crystal; case; theory; remark; areal density of contacts from the film's Ti to the electrode's O [per nm²]; shortest length of contacts from the film's Ti to the electrode's O [Å]; mean length of contacts from the film's Ti to the electrode's O [Å]; areal density of contacts from the film's O to the electrode's Sr [per nm²]; shortest length of contacts from the film's O to the electrode's Sr [Å]; mean length of contacts from the film's O to the electrode's Sr [Å]
shorted capacitor of tetragonal (P4mm) BaTiO₃ (001) on SrO-ended SrRuO₃(001) and under Pt(001); 17 cation planes thick, ending in TiO2, cubic perovskite SrRuO3 and fcc Pt strained to fit the film, abrupt single-domain model, polarized away from the top interface, at the interface that the polarization points toward; r2SCAN+rVV10; not checked against measurements; 6.4; 1.81; 1.81; 25.4; 2.84; 2.84